{"compound": "La0.75Y0.25VO3", "space_group": "P21/c", "system": "random alloy", "method": "HSE06", "calculated bandgap [eV]": 2.61}
{"compound": "3R-MoSe2", "space_group": "R3m", "system": "Nb replacing Mo", "method": "r2SCAN+rVV10 with HSE06 band edges", "(0/-1) charge transition level above the VBM [eV]": 0.08, "(0/-1) charge transition level below the CBM [eV]": 1.33}
{"compound": "Ga2Y4O9", "space_group": "P2_1/c", "system": "antisite Y on the Ga sublattice, 4e site (0.09, 0.67, 0.39)", "method": "r2SCAN with HSE06 band edges", "number of unpaired electrons in the +3 charge state": 1, "number of unpaired electrons in the +2 charge state": 0.00, "number of unpaired electrons in the +1 charge state": 1, "number of unpaired electrons in the 0 charge state": 0.00, "number of unpaired electrons in the -2 charge state": 0.00}
{"compound": "Li2MnSiO4", "space_group": "Pmn21", "system": "(110) surface, ending in Mn over O, from the bulk band edges", "method": "r2SCAN+U", "valence band maximum below the vacuum level [eV]": 4.81}